## Na<sub>3</sub>CeSn<sub>2</sub>Se<sub>6</sub> in C2/m
r²SCAN+rVV10 results
nearest neighbours (Ce–Se): 2.87 Å
nearest neighbours (Sn–Se): 2.90 Å
nearest neighbours (Na–Se): 2.99 Å

## Ba<sub>2</sub>Np<sub>3</sub>Se<sub>8</sub> in C2/m
r²SCAN+rVV10 results
distance to the next valence band of its spin: 0.06 eV

## CmSi2 in I41/amd
r²SCAN results
volume: 19.4 Å³ per atom

## Fe2RhCl8 in Cm
r²SCAN+U+rVV10 results
electron density of states mass: 16 m_e
effective density of conduction states at 300 K: 1.5e+21 per cm³
distance to the next conduction band of its spin: 0.02 eV
hole mass: 12 m_e
hole density of states mass: 8.5 m_e
effective density of valence states at 300 K: 6.2e+20 per cm³

## Y<sub>6</sub>P<sub>2</sub>TeS<sub>3</sub> in C2/m
r²SCAN results
interband ε2 (3 eV): 3.5
interband ε2 (5 eV): 7.0

## Ca<sub>2</sub>RhAl<sub>3</sub> in R-3m
r²SCAN results
field gradient Vzz (Ca): 0.52 ×10²¹ V/m²
field gradient's asymmetry (Ca): 0.00
quadrupole coupling size (Ca): 0.514 MHz
highest NQR line (Ca): 0.110 MHz
field gradient Vzz (Rh): -0.40 ×10²¹ V/m²
field gradient's asymmetry (Rh): 0.00

## Cs<sub>2</sub>KNp<sub>2</sub>O<sub>7</sub> in P-1
r²SCAN+U results
electrons per atom (filled shells, Np 5f): 3.6
band centre from the valence band top (filled shells, Np 5f): -1.92 eV
electrons per atom (filled shells, O 2p): 4.7
band centre from the valence band top (filled shells, O 2p): -2.74 eV

## Ag<sub>2</sub>ScTi<sub>2</sub>S<sub>6</sub> in P-31m
r²SCAN results
net moment: 0.00 μB per atom